{"formula": "InGaZnO4 in the amorphous state", "case": "O atom (bonded to 1 In, 1 Ga and 1 Zn; 2.06 Å from the defect) at interstitial H (charge -1; as a hydroxyl; nearest metals Ga at 2.4 Å, Zn at 2.7 Å, In at 2.7 Å, Ga at 2.9 Å and Ga at 3.0 Å)", "xc": "LAK on r2SCAN geometries", "remark": "such values missed their lab check; a learned potential made the glass; metals trap two of the electrons, and in HSE06 such forms are almost never as stable as charge +1; includes a lasting rearrangement of the glass", "C_Q(¹⁷O) [MHz]": 3.69}